{"formula": "Ga5PAs4", "sg": "Cm", "case": "substitutional germanium impurity at the arsenic site (GeAs) (site 1 of 4), sublattice concentration 1/20", "xc": "PBE+D3", "remark": "doubtful: it includes the strain energy of another functional's geometry", "substitution energy E_sub [eV]": 1.14}
{"formula": "HgZn3S2Te2", "sg": "P3m1", "case": "substitutional antimony impurity at the tellurium site (SbTe) (site 1 of 4), sublattice concentration 1/12", "xc": "DFT-PBEsol", "substitution energy E_sub [eV]": 1.20}
{"formula": "ZnCr2O4", "sg": "I41/amd", "case": "substitutional indium impurity at the zinc site (InZn), sublattice concentration 1/4", "xc": "DFT-PBE", "remark": "doubtful: it includes the strain energy of another functional's geometry", "substitution energy E_sub [eV]": 1.92}
{"formula": "MgScGaO4", "sg": "R3m", "case": "substitutional gold impurity at the magnesium site (AuMg), sublattice concentration 1/4", "xc": "DFT-r2SCAN", "substitution energy E_sub [eV]": 7.87}
{"formula": "Cs2AgYCl6", "sg": "Fm-3m", "case": "substitutional cerium impurity at the yttrium site (CeY), sublattice concentration 1/4", "xc": "MACE-MPA-0 (machine-learned potential)", "substitution energy E_sub [eV]": 0.28}
{"formula": "HfZrN2", "sg": "P4/mmm", "case": "substitutional tantalum impurity at the zirconium site (TaZr), -0.8% (001) epitaxial strain, dopant fraction 1/8", "xc": "DFT (LDA)", "remark": "doubtful: it includes the strain energy of another functional's geometry", "substitution energy E_sub [eV]": 1.69}
{"formula": "Y2TaNbO8", "sg": "C2", "case": "substitutional nitrogen impurity at the oxygen site (NO) (site 1 of 4), sublattice concentration 1/16", "xc": "DFT-r2SCAN", "substitution energy E_sub [eV]": 5.38}
{"formula": "Ga4Se3S", "sg": "P3m1", "case": "substitutional zinc impurity at the gallium site (ZnGa) (site 3 of 4), sublattice concentration 1/16", "xc": "PBE+D3", "remark": "doubtful: it includes the strain energy of another functional's geometry", "substitution energy E_sub [eV]": 0.60}